According to DFT-r2SCAN, a (010)-oriented LaIrAl surface (Pnma) (8.5 Å thick film) has an E_vac − EF of 2.8 eV. At the MACE-MPA-0 (machine-learned potential) level, Ba3Ag2Sn2 (C2/m) shows a formation enthalpy of -0.5 eV per atom. According to DFT-r2SCAN, NaLi2Nb3Rh3In3 (Imm2) has a formation enthalpy of -0.3 eV per atom. At the MACE-MPA-0 (machine-learned potential) level, a (110)-oriented Ta5W4Pt surface (P4/mmm) (9.1 Å thick film) shows a surface energy σ of 2.6 J/m2. At the DFT (LDA) level, the P_S defect (site 1 of 3) in WMo3S3Se5 (Pm) (on 1 of 6 sublattice sites) (remark: doubtful: it includes the strain energy of another functional's geometry) shows an energy of substitution of 1.7 eV. According to MACE-MPA-0 (machine-learned potential), Th2NBiO (I-4m2) has a bulk modulus of 91 GPa. At the r2SCAN+rVV10 level, V substituting for Mn in MnAl12 (Im-3) (1 in 4) shows an energy of substitution of -0.1 eV. At the MACE-MPA-0 (machine-learned potential) level, a (001)-oriented Y2SiSe surface (I41/amd) (8.6 Å thick film) shows a surface energy σ of 0.7 J/m2. According to optB88-vdW, Ta5Ti3Si8 (Cm) (remark: doubtful: it includes the strain energy of another functional's geometry) has an enthalpy of mixing ΔH_mix from the Pnma end members TiSi and TaSi of -20.36 meV atom⁻¹. At the DFT-PBEsol level, a (100)-oriented Ag2Al surface (P4/nmm) (5.7 Å thick film) shows a surface energy σ of 1.0 J/m2. At the DFT-r2SCAN level, a (100)-oriented Cs2PdI2Cl4 surface (I4/mmm) (4.0 Å thick film) shows a surface energy σ of 0.2 J/m2. According to DFT-r2SCAN, the Vac_Zr[0] defect in Zr4TiN5 (I4/m) (simulation box of 30 atoms) has an average outward displacement of the defect's nearest neighbors of 0.089 Å and a largest displacement of a host atom of 0.179 Å. At the DFT-HSE06 level, MgH4O2At2 (C2/m) shows a calculated max. energy gap near EF of 3.659 eV and a calculated HOMO-LUMO gap of 3.659 eV. At the optB88-vdW level, a neutral N interstitial in La2Ir4ZnGe3 (P-4m2) (30-atom cell, from the pure elements) (remark: doubtful: it includes the strain energy of another functional's geometry) shows a formation enthalpy of 0.7 eV. At the DFT-r2SCAN level, W substituting for Ta in Ta2Co (I4/mcm) (1 in 16) shows a cell parameter a of 6.073 Å, a unit-cell edge length c of 4.949 Å, an average distance from the dopant site to its 15 nearest neighbors of 2.954 Å and a volume change per atom of -0.566 %. At the DFT-r2SCAN level, a (11-20)-oriented BaCaAg2Zn2 surface (P-3m1) (4.7 Å thick film) shows a surface energy σ of 0.8 J/m2. According to DFT-HSE06, a (11-20)-oriented MgLa2MnO6 surface (R-3) (5.5 Å thick film) has an electron affinity (EA) of 3.9 eV. At the DFT-PBEsol level, the Vac_Ga[0] defect in Mg2Ir2Ga (P4/mbm) (simulation box of 40 atoms) shows a density of electronic states g(E) within roughly 0.4 eV on either side of the Fermi level of 0.406 states/eV per atom. At the DFT-HSE06 level, Bi substituting for Si in CaZrSi2O7 (C2) (1 in 6) shows a calculated max. energy gap near EF of 3.108 eV, a calculated HOMO-LUMO gap of 1.510 eV, a total magnetic moment per cell of 1 Bohr magnetons and a maximum atom-resolved spin moment of 0.281 Bohr magnetons. At the PBEsol+SOC level, a (100)-oriented PrCu2Ge2 surface (I4/mmm) (4.1 Å thick film) shows an E_vac − EF of 4.1 eV. According to DFT-r2SCAN, the Vac_Au[0] defect in AuAgIn4 (P4/mmm) (simulation box of 24 atoms) has an average outward displacement of the defect's nearest neighbors of -0.132 Å and a largest displacement of a host atom of 0.132 Å. According to r2SCAN-L, the Al_Si defect in TaNiSi (R-3m) (on 1 of 8 sublattice sites) has a density of electronic states g(E) within roughly 0.4 eV on either side of the Fermi level of 0.564 states/eV per atom. At the GAM level, ScInN2 (Pmc21) shows an average ε∞ of 6.535 and a long-wavelength refractive index n∞ averaged over polarisation directions of 2.556. According to DFT-HSE06, a (11-20)-oriented CsAcS2 surface (R-3m) (6.6 Å thick film) has a surface energy σ of 0.6 J/m2.